Q: What does rev-vdW-DF2 give for the band of the C-C stretch of CH bonded to two C (mixed with the bend of CH bonded to two C; the highest in wavenumber of 4 such; 2 modes per cell) at the reacting site after the step O-H* + SiPh(OMe)3 → O-SiPh(OMe)2* + MeOH on SiO2(101) (α-cristobalite, 4.9 single silanols/nm²) (1.6 nm² surface cell) (remark: such values missed their lab check in r2SCAN+rVV10; the product may have lower forms)?
A: The harmonic band position averaged over modes with intensities as weights is 1587 cm^-1.

Q: What does rev-vdW-DF2 give for the band of the bend of NH bonded to two Si (the higher in wavenumber of 2 such; one mode per cell) at the reacting site before the step N-H* + Hf(NEtMe)4 → N-Hf(NEtMe)3* + HNEtMe on (0001) face of beta-Si3N4 carrying 6.0 NH2 sites and 6.0 NH sites per nm² (1.5 nm² surface cell) (remark: such values missed their lab check in r2SCAN+rVV10)?
A: The vibrational frequency in the harmonic approximation is 1198 cm^-1.

Task: estimate the GGA-PBEsol result for the band of the Al-O stretch of OH bonded to two Al (mixed with the bend of OH bonded to two Al; 2 modes per cell) at the reacting site after the step O-H* + O-MoF5* → (O)2MoF4* + HF (earlier: MoF6 binds at O-H and loses F as HF) on hydroxylated α-Al2O3(0001), with 15.3 bridging OH per nm² (1.4 nm² cell) (remark: such values missed their lab check in r2SCAN+rVV10; the product may have lower forms; less sure, as it couples to atoms that were held).
Answer: harmonic band position averaged over modes with intensities as weights 679 cm^-1

Task: estimate the r²SCAN result for the phosphorus-hydrogen pair (P_Ge–H_i) in zinc-blende SiGe (an ordered alloy, charge 0, C3v symmetry, local vibrational mode: the highest of 4, mainly a stretch of Si-H).
Answer: vibrational frequency in the harmonic approximation 1855 cm^-1, harmonic mode frequency ω (64-site supercell, Brillouin zone sampled at one point) 1843 cm^-1, ω_harm (defect H → D) 1329 cm^-1 and ω_harm (²⁸Si → ³⁰Si at one Si 1.54 Å from defect H) 1853 cm^-1

Task: estimate the rev-vdW-DF2 result for the band of the Ge-Cl stretch of Cl bonded to Ge (one mode per cell) at the reacting site before the step GeH4(g) + Cl* → GeH3* + HCl(g) (at a surface Ge atom next to Si) on Cl-covered Si(001)-2×1 (2.4 nm² cell).
Answer: vibrational frequency in the harmonic approximation 383 cm^-1

Task: estimate the RPBE at r2SCAN's lattice result for the silicon-vacancy pair (SiGa–VGa) in InGaZnO4 (P2/m) (Ga and Zn ordered in rows, charge -2, C1 symmetry, local vibrational mode: the 3rd highest of 4, mostly of atoms other than the defect's Si) (remark: its lab check passed, but had no case like this).
Answer: vibrational frequency in the harmonic approximation 789 cm^-1

Task: estimate the r²SCAN result for the carbon-calcium pair (CO–CaHf) in baddeleyite-type HfO2 (charge +2, at a 3-fold site of O, C1 symmetry, local vibrational mode: the highest of 2, mainly a stretch of O-C) (remark: its lab check passed, but had no case like this).
Answer: vibrational frequency in the harmonic approximation 1306 cm^-1, harmonic frequency with ¹³C substituted for ¹²C at the defect C atom 1275 cm^-1 and harmonic frequency ω with an O atom 1.29 Å away from the defect's C labeled as ¹⁸O instead of ¹⁶O 1280 cm^-1

Task: estimate the r²SCAN result for the vacancy-hydrogen pair (Vac_In–H_i) in bixbyite In2O3 (charge -2, C1 symmetry, local vibrational mode: the highest of 3, mainly a stretch of O-H) (remark: rough, as the stretch pulls hard on its neighbours).
Answer: vibrational frequency in the harmonic approximation 3311 cm^-1, ω_harm (defect H → D) 2413 cm^-1 and harmonic frequency ω with an O atom 0.99 Å away from the defect's H labeled as ¹⁸O instead of ¹⁶O 3300 cm^-1

Q: What does ωB97X-D3(BJ) give for gaseous PS2⁻ (singlet, anion of: phosphorus disulfide)?
A: The harmonic normal-mode frequency no. 1 of 3 counted from the lowest is 255 cm^-1, the harmonic normal-mode frequency no. 2 of 3 counted from the lowest is 621 cm^-1 and the harmonic normal-mode frequency no. 3 of 3 counted from the lowest is 687 cm^-1.

Q: What does r2SCAN+rVV10 give for the band of the antisymmetric Ge-H stretch of GeH3 bonded to Ge (2 modes per cell) at the reacting site after the step GeH4(g) → GeH3* + H* (at two bonded surface atoms (bare Ge and bare Ge)) on otherwise H-covered Ge(110) (1.4 nm² cell) (remark: the product may have lower forms)?
A: The harmonic band position averaged over modes with intensities as weights is 2134 cm^-1, the Morse-estimated fundamental ν_01 is 2056 cm^-1 and the ω_harm (D in place of H) is 1521 cm^-1.

Task: estimate the r²SCAN result for the nitrogen-oxygen pair (N_i–O_i) in 4H-SiC (4H polytype, charge -1, Cs symmetry, local vibrational mode: the 4th highest of 5, mostly of atoms other than the defect's N and O) (remark: may lie within the host's longitudinal optical band).
Answer: vibrational frequency in the harmonic approximation 1004 cm^-1 and ω_harm (one ¹²C → ¹³C, 1.42 Å from defect N) 975 cm^-1

Task: estimate the PBEsol at r2SCAN's lattice result for Li on Ga's site next to interstitial H in wurtzite GaN (P63mc) (charge -1, C3v symmetry, local vibrational mode: the 2nd highest of 6, a bend or wag of H across its bond to N, 2-fold degenerate).
Answer: vibrational frequency in the harmonic approximation 802 cm^-1